First-principles data

## W2MoSe4S2 (space group P3m1)
HSE06+SOC results
ratio of electrical conductivity to relaxation time at 600 K without doping: 0.0014 ×10¹⁸ per Ω m s
ratio of electrical conductivity to relaxation time at 900 K without doping: 0.034 ×10¹⁸ per Ω m s

## LaAsS (space group Pnma)
r2SCAN+SOC results
remark: The undoped crystal's own electrons and holes change the coefficient by 10 μV/K or more up to 10¹⁸ per cm³ at 300 K, up to 10¹⁹ at 600 K and up to 10²⁰ at 900 K, and the second set's often at heavier doping and lower temperature too. Those values, of which some even have their sign reversed, hang on the gap, and on giving electrons and holes the same relaxation time. r2SCAN usually makes a gap too narrow. HSE06 gives these bands a gap of 0.11 eV
σa/τ (undoped, 300 K): 0.017 ×10¹⁸ per Ω m s
σa/τ (undoped, 600 K): 0.083 ×10¹⁸ per Ω m s
σa/τ (undoped, 900 K): 0.21 ×10¹⁸ per Ω m s
intrinsic σ/τ along b at 300 K: 2.8 ×10¹⁸ per Ω m s
intrinsic σ/τ along b at 600 K: 12 ×10¹⁸ per Ω m s
intrinsic σ/τ along b at 900 K: 23 ×10¹⁸ per Ω m s